Calculated properties

crystal  space group  system  method  remark  result
gaseous ZnEt2(OH2)  -  name: aquadiethylzinc  binary-encounter-Bethe (BEB) theory on Hartree-Fock orbitals with an ωB97M-V threshold  this method missed its lab check  peak total electron-impact ionization cross section 16.7 Å²
wurtzite GaN  P63mc  interstitial Ru atom (Ru_i), charge +1, spin 1/2, about Cs symmetry, nucleus: Ga with 4 N at 1.84 to 2.14 Å and 1 Ru at 2.28 Å, 2.28 Å from the atom with the most spin, mean of 2 alike  PBEsol on HSE06 geometries  this charge is never the stable one; the isotropic part lacks core polarization  isotropic ⁶⁹Ga hyperfine coupling a 25.6 MHz; axial ⁶⁹Ga hyperfine coupling b (A∥ = a + 2b) 2.57 MHz
Ni2Si  Pnma  Al in solid solution, rich limits set by the pure elements or spontaneous vacancies, ignoring other compounds  RPBE on r²SCAN geometries  not checked against measurements  equilibrium activation energy of diffusion as an interstitial, from its most stable site (Ni-rich) 5.39 eV; equilibrium activation energy of diffusion as an interstitial, from its most stable site (Si-rich) 3.84 eV
a bilayer of GaSe-type Ga2SSe (S-Ga-Ga-Se from the bottom) midway between AbbA BccB and AbbA CaaC stacking  -  sites lettered from the bottom, anions in capitals  DFT-LDA  not checked against measurements  energy relative to AbbA BccB stacking 15.62 meV per unit cell; interlayer spacing between the facing atomic planes 3.193 Å; electrostatic potential step (vacuum above minus below) 420.6 mV
amorphous In-Ga-Zn oxide (In:Ga:Zn = 1:4:1)  -  O atom (bonded to 2 Ga and 1 Zn; to 3 Ga without the defect; 3.90 Å from the defect) at interstitial H (charge +1; as a hydroxyl; nearest metals Zn at 2.5 Å, Ga at 2.6 Å, In at 2.6 Å, Ga at 2.8 Å and Ga at 2.8 Å)  r2SCAN meta-GGA  not checked against measurements; a learned potential made the glass; includes a lasting rearrangement of the glass; without the cell's charged background, about 0.2 eV higher per unit of positive charge; with the core hole its sign may differ  initial-state O 1s binding-energy shift (relative to its element's mean in the defect-free film) 0.89 eV; initial-state O 1s binding-energy shift (relative to the same atom without the defect) 0.55 eV
reaction Rh(MeCp)(chd)* → Rh(cyclo[CH2CHCHCHCHCH])(MeCp)* + H* on Rh(211) precovered with 7.9 NH per nm²  -  1.78 nm² cell, chd: 1,3-cyclohexadiene  optB88-vdW//rev-vdW-DF2  the same calculation in rev-vdW-DF2 missed its lab check on clean surfaces' barriers; the barrier may be too low, as DFT didn't follow the whole path  activation barrier from the adsorbed reactant 2.10 eV; energy of the transition state relative to the gas-phase reactant 0.88 eV
protonolysis channel of the gas-phase VCl4 + (CH3)3CNH2 reaction leading to V((CH3)3CNH)Cl3 + HCl  -  -  ωB97M-V//ωB97X-D3(BJ)  -  Eckart tunneling factor at the highest transition state (100 °C) 1.8; Eckart tunneling factor at the highest transition state (200 °C) 1.4; Eckart tunneling factor at the highest transition state (300 °C) 1.3; Eckart tunneling factor at the highest transition state (400 °C) 1.2
MoC  P-6m2  interstitial F atom (F_i), under 1 bar each of HF and H2, if no compound forms  RPBE on rescaled r²SCAN geometries  not checked against measurements  log10 of the solubility in F atoms per host atom (100 °C) -76.9; log10 of the solubility in F atoms per host atom (400 °C) -44.6; log10 of the solubility in F atoms per host atom (800 °C) -29.6
gaseous GaMe3(thf)  -  name: trimethyl(tetrahydrofuran)gallium  ωB97M-V//ωB97X-D3(BJ)  -  C 2p share of the orbital emptied by vertical ionization 74 %; Ga 4p share of the orbital emptied by vertical ionization 10 %; H 1s share of the orbital emptied by vertical ionization 6 %; C 2s share of the orbital emptied by vertical ionization 5 %; root-mean-square radius of the orbital emptied by vertical ionization 2.0 Å
α-Al2O3  R-3c  Ca on Al's site next to Ge on Al's site, charge -1, spin 1/2, about C3 symmetry, nucleus: O with 3 Al at 1.82 to 1.94 Å and 1 Ge at 2.05 Å, 2.05 Å from the atom with the most spin, mean of 3 alike  HSE06 hybrid DFT  this charge is never the stable one  principal ¹⁷O hyperfine value (smallest in size) -110 MHz; principal ¹⁷O hyperfine value (middle in size) -111 MHz; principal ¹⁷O hyperfine value (largest in size) -167 MHz; core-polarization part of the isotropic ¹⁷O hyperfine coupling 13.6 MHz
the reactant complex of the gas-phase silylation MoF5 + SiHCl3 → Mo(SiCl3)F4 + HF  -  doublet  PW6B95-D3(BJ)//ωB97X-D3(BJ)  not checked against measurements  enthalpy at 298 K relative to the separated reactants -25.2 kJ/mol
Sb_3/θ-TaN(0001) with 1 ML NH occupying the next N sites  -  lowest form found, unreacted with the surface  RPBE  the same calculation in r2SCAN+rVV10 missed its lab check; an idealized termination  binding energy per atom against isolated adatoms (positive if bound) 1.51 eV; energy to detach one atom as an isolated adatom 1.96 eV; binding energy per atom against free atoms (positive if bound) 1.68 eV
formation of Mo(PF3)5* and PF3* from Mo(PF3)6* on molybdenum (110) precovered with NH at an areal density of 6.8 × 10¹⁴ cm⁻²  -  1.75 nm² cell  harmonic transition-state theory on r²SCAN+rVV10//rev-vdW-DF2  the same calculation in rev-vdW-DF2 missed its lab check on clean surfaces' barriers; only an estimate, as no saddle converged; may be too fast, as any rise to the separated fragments isn't counted  log10 of the forward rate constant in s⁻¹ (200 °C) 1.2; log10 of the forward rate constant in s⁻¹ (300 °C) 3.2; log10 of the forward rate constant in s⁻¹ (400 °C) 4.7; log10 of the reaction probability per collision from the gas (300 °C, if the layer doesn't block it) -8.7
Al3Ru2  I4/mmm  interstitial P atom (P_i), under 1 bar of P2, if no compound forms  RPBE on rescaled r²SCAN geometries  not checked against measurements  log10 of the solubility in P atoms per host atom (100 °C) -27.8; log10 of the solubility in P atoms per host atom (400 °C) -17.8; log10 of the solubility in P atoms per host atom (800 °C) -13.2
AlTa2C  P63/mmc  Ta-site Sn (Sn_Ta)  optB86b-vdW on r²SCAN geometries  not checked against measurements  solution energy (against bulk Sn and bulk Ta) 3.99 eV
the aqueous cleavage of the Si-Cl bond of Si(SiH3)3-Cl (a cluster model of silicon after a halogen's etch) by acid hydrolysis with H3O⁺  -  6 further explicit waters, etchant at 1 mol/L, direct path with no adduct  r²SCAN-D4/SMD//B3LYP-D4  this method missed its lab check; probably too high, as the hydronium must stay beside the bond  Gibbs energy of the reactant complex relative to the separated reactants (25 °C) 34.1 kJ/mol; Gibbs energy of the transition state relative to the separated reactants (Si-O forms, Si-Cl breaks and H transfer, 25 °C) 46.8 kJ/mol; Gibbs energy of the product complex relative to the separated reactants (25 °C) 17.0 kJ/mol
solid C6H18AsCl2NSi2 (SMILES C[Si](C)(C)N([As](Cl)Cl)[Si](C)(C)C)  -  molecular crystal, space group P-1, 2 formula units per primitive cell  rev-vdW-DF2  this method missed its lab check on differences between like compounds; probably too high, as the crystal has no thermal expansion or disorder  sublimation entropy at 298 K and 1 bar 207 J/(mol K)
formation of [TaO(C6H4O2)(OH)3]²⁻(aq) and H⁺(aq) from [TaO(C6H4O2)(OH)2(H2O)]⁻(aq)  -  ligand, in any protonation state: catecholate  PBE0-D3(BJ)/SMD//B3LYP-D4 with 12 explicit outer waters  the same calculation in ωB97M-V/SMD missed its lab check; the method's mean absolute error on like measurements is 2.2 log units  pKa at 25 °C 6.9
P on Ge's site with added H near the interface of pseudomorphic Si0.5Ge0.5 on Si(001)  -  3.5 Å into the Si0.5Ge0.5 from interface 1  HSE06 hybrid DFT  one site in one model  net spin moment (charge state +1) 1 μB; largest Hirshfeld spin of one atom, on Ge (charge state +1) 0.30 μB
amorphous oxide of In and Ga in the atomic ratio 1:1  -  O atom (bonded to 1 In and 2 Ga; 3.82 Å from the defect) at an O vacancy (charge 0; the missing O was bonded to 1 In and 2 Ga; nearest metals Ga at 1.5 Å, Ga at 1.7 Å, In at 2.3 Å, In at 3.5 Å and In at 3.6 Å)  r2SCAN meta-GGA  not checked against measurements; a learned potential made the glass; with the core hole its sign may differ  initial-state O 1s binding-energy shift (relative to its element's mean in the defect-free film) -0.04 eV; initial-state O 1s binding-energy shift (relative to the same atom without the defect) -0.08 eV
surface reaction Si2Cl6(a) → SiCl2SiCl3(a) + Cl(a) on the Si termination of NiSi2(111) in the presence of 15.6 preadsorbed Si atoms per nm²  -  1.15 nm² cell  RPBE//rev-vdW-DF2  the reactant is unbound in this method, so this means little  activation barrier from the adsorbed reactant 1.08 eV
adsorbate-free Al(111)  -  O atom (in CO; bonded to C) of reacted CO2 (split into O (on Al) and CO (on Al)), coverage 0.91 per nm²  PBEsol ΔSCF on r²SCAN+rVV10 geometries  its lab check passed, but had no case like this; other products may be lower  core-level O 1s binding energy (from the Fermi level, calibrated to one measured line) 532.65 eV
oxidation of the Si-C bond of Si(OH)F2-CH3 (model cluster, low-k organosilicate) by aqueous HO2⁻  -  3 further explicit waters, etchant at 1 mol/L, multistep oxidation  LC-ωPBE-D3(BJ)/SMD//B3LYP-D4  this method missed its lab check  Gibbs energy barrier at 25 °C (largest rise from the reactants or any minimum reached first) 143.8 kJ/mol; log10 of the Eyring rate per bond in s⁻¹ (25 °C, 1 mol/L of etchant) -12.4
InN(0001) with adsorbed H  -  reaction H* + H* → H2(g) (recombinative desorption) at two neighbouring top atoms (In-H and In-H), H on three top atoms in four, 1.30 nm² cell  r²SCAN+rVV10  not checked against measurements; its electronic state is in doubt  reaction energy (to the adsorbed products, before desorption) 0.65 eV; desorption energy of the gaseous product 0.14 eV